At the r2SCAN+rVV10 level, La,Mo-codoped polar orthorhombic ZrO2 (Pca2₁) with 12.5% La and 6.25% Mo on the cation sites (fully relaxed, single Zr26La4Mo2O64 SQS) shows an effective number of nearest neighbors of La of 6.8, a mean bond length of lanthanum atoms of 2.388 Å, an effective number of nearest neighbors of Zr of 6.4, a mean bond length of zirconium atoms of 2.144 Å, an effective number of nearest neighbors of Mo of 4.7 and a mean bond length of molybdenum atoms of 1.876 Å.